Simulation summary

r2SCAN+rVV10 run on S adsorbed on clean Ge(100)-p(2×2) with tilted dimers, 9.4 atoms/nm², 1.28 nm^2 surface supercell (remark: a rebuilt layer, which a real surface needn't reach; from a provisional projection) finished: arithmetic mean of the S-Ge ICOHP over added S atoms bonded to 2 Ge = -5.94 eV, mean S-Ge bond order (ICOBI) for added S bonded to 2 Ge = 0.92